Simulation summary

When a C atom (bonded to 3 H and Si; one of 3 alike) of intact adsorbed SiMe3(NMe2) on clean amorphous Al2O3 (θ = 0.90 nm⁻²) is calculated with r2SCAN on r2SCAN+rVV10 geometries (remark: one small patch, and a learned potential made the glass; at best metastable, as a reacted form is lower), the net Bader charge of the carbon atom in the ground state is -0.71 e, the Bader charge of C with the core hole (hole charge included) is -1.41 e, the change in adsorbate Bader electron population from the ground state to the core-hole state (overestimates electron transfer) is 0.06 and the highest minus lowest initial-state C 1s core-level shift (CLS) among like atoms is 0.43 eV.